wurtzite ZnO (space group P63mc), (10-10) surface, 8.4 Å film
functional: PW91
remark: doubtful: it includes the strain energy of another functional's geometry
surface energy γ: 0.93 J m⁻²

(110)-oriented rock-salt EuO surface, 3.5 Å film
functional: MACE-MPA-0 (machine-learned potential)
surface energy γ: 0.75 J m⁻²